We ran HSE on a (100) slab of IrPd3 (space group I4/mmm) (5.8 Å thick film) and found that its work function is 5.27 eV.
When the (101) surface of LaRhSb2 (space group P4/nmm) (12.0 Å film) is calculated with HSE, the work function is 4.12 eV.
When a (001) slab of BaZnSe2 (space group Pnma) (15.2 Å thick film) is calculated with r²SCAN, the electron affinity is 3.08 eV.
When Fr2NaAsBr6 (space group Fm-3m) is calculated with PET-MAD-S 1.6+D3(BJ) (machine-learned potential), the bulk modulus is 24 GPa.
We ran r²SCAN on a manganese-for-lithium substitution (MnLi) (site 1 of 3) in Li7TaO6 (space group R3) (on 1 of 14 sublattice sites) and found that its lattice constant a is 5.509 Å, its lattice constant c is 14.87 Å, its mean distance from the doped site to its 3 nearest neighbours is 2.171 Å and its change in volume per atom is 1.750 %.
When the (11-20) surface of NiCu3Al (space group R3m) (5.2 Å film) is calculated with PBEsol+DMFT, the largest lasting moment of a d shell in the paramagnet is 0.515 μB, the largest instantaneous moment of a d shell is 1.011 μB and the mass enhancement of the quasiparticles is 1.883.
When a neutral nitrogen monovacancy (VN) in Fe7GaN2 (space group Fm-3m) (cell size N_atoms = 40) is calculated with HSE, the largest spin moment on one atom is 3.131 μB.
When a phosphorus-for-germanium substitution (PGe) in spinel magnesium orthogermanate (on 1 of 8 sublattice sites) is calculated with r²SCAN+D3(BJ), the calculated widest gap near the Fermi level is 4.097 eV and the calculated gap between filled and empty levels is 0.000 eV. In experiments on Mg2GeO4 (spinel, Fd-3m), the optical gap is 5.1 eV (film, spectroscopic ellipsometry).
We ran HSE on Zn2MgCdS3Se (space group Pm) (remark: doubtful) and found that its hole mass (harmonic mean over directions) is 0.643 m_e.
When a (001) slab of Sr4GaBi (space group C2/c) (12.3 Å thick film) is calculated with HSE, the electron affinity is 2.44 eV.
When Tl2CuNiF6 (space group P4/mmm) is calculated with PBEsol+DMFT (remark: not the ground state), the largest lasting moment of a d shell in the paramagnet is 1.924 μB and the largest instantaneous moment of a d shell is 1.943 μB.
When the (001) surface of SrPdSi (space group P213) (6.5 Å film) is calculated with r²SCAN+rVV10 (remark: doubtful: it includes the strain energy of another functional's geometry), the surface energy is 1.24 J/m2.
When Sr2PbSnO (space group P4/mmm) is calculated with HSE, the calculated band gap is 0.00 eV.
We ran r²SCAN+rVV10 on P substituting for S (2-fold site) in PtGeS2Se (space group C2/m) (5% P) and found that its calculated widest gap near the Fermi level is 0.549 eV and its calculated gap between filled and empty levels is 0.549 eV.
When scandium orthoarsenate (space group P2_1/c) is calculated with HSE06+BSE, the reflectance at 589 nm is 13.21 % and the refractive index at 589 nm is 2.142.
We ran GGA-PBEsol on a (10-10)-cut slab of ZrAuIn (~12 Å thick, indexed on the ordered crystal's axes, outermost Au replaced by Pd) and found that its density of states within about 0.2 eV of the Fermi level is 0.813 states/eV per atom.
We ran r²SCAN on Zr6Ni2Si5Ge (space group P1) (middle pair) and found that its density of states within about 0.4 eV of the Fermi level is 0.459 states/eV per atom.
When a neutral tin antisite on the iron site (SnFe) (next to 8 Fe and 3 Sn) in Fe5Sn (space group P-3m1) (cell size N_atoms = 36) is calculated with GAM (remark: doubtful), the net spin moment of the cell is 74.54 μB.
When a (101) slab of Y5GaAl4 (space group P4/mmm) (10.5 Å thick film) is calculated with HISS, the calculated band gap is 0.00 eV.
When a (001) slab of MgHgO2 (space group C2/c) (8.0 Å thick film) is calculated with MACE-MPA-0 (machine-learned potential), the surface energy is 0.28 J/m2.
When an atomically thin sheet of MnCoSe2 (space group P-4m2) (1L) is calculated with rVV10 (remark: doubtful), the formation energy is -0.17 eV/atom.
We ran GGA-PBEsol on a (010) slab of α-dirubidium telluride (5.5 Å thick film) and found that its electron affinity is 1.07 eV. When Rb2Te (phase not stated) is measured, the electron affinity is 0.5 eV.
When a (100) slab of FrCuO (space group Cmcm) (12.2 Å thick film) is calculated with HSE, the surface energy is 0.18 J/m2.
We ran HSE on a (110) slab of MnCo5 (space group P4/mmm) (10.3 Å thick film) (remark: doubtful) and found that its net magnetic moment is 2.19 μB/atom.
When chalcopyrite ZnGeAs2 (space group I-42d) is calculated with HSE, the calculated widest gap near the Fermi level is 0.980 eV and the calculated gap between filled and empty levels is 0.980 eV. When it is measured, the band gap is 1.15 eV.
When Ba substituting for Ti in C15 TiCo2 (space group Fd-3m) (1 in 8) is calculated with GGA-PBEsol, the substitution energy is 3.95 eV.
When a neutral hydrogen interstitial (H_i) in W3Mo5 (space group P4mm) (cell size N_atoms = 32) is calculated with r²SCAN, the largest shift of a host atom is 0.072 Å.
When a (110)-cut slab of lanthanum monoantimonide (approximately 15 Å thick, with Lu on the outermost La sites) is calculated with HSE, the density of states within about 0.2 eV of the Fermi level is 0.435 states/eV per atom.
When a (111) slab of Co8N (space group Fm-3m) (8.2 Å thick film) is calculated with r²SCAN, the work function is 5.16 eV.
When a (111) slab of Sc2Ir6B (space group Fm-3m) (13.8 Å thick film) is calculated with DFT-LDA, the density of states within about 0.2 eV of the Fermi level is 0.720 states/eV per atom.
We ran HISS on a bismuth-for-tellurium substitution (BiTe) (site 1 of 2) in Li2In2STe3 (space group C2) (on 1 of 12 sublattice sites) and found that its calculated widest gap near the Fermi level is 1.345 eV, its calculated gap between filled and empty levels is 1.345 eV, its net spin moment of the cell is 1 μB and its largest spin moment on one atom is 0.403 μB.
When the (10-10) surface of NbTi2C3 (space group P-3m1) (13.3 Å film) is calculated with GGA-PBEsol, the work function is 4.00 eV.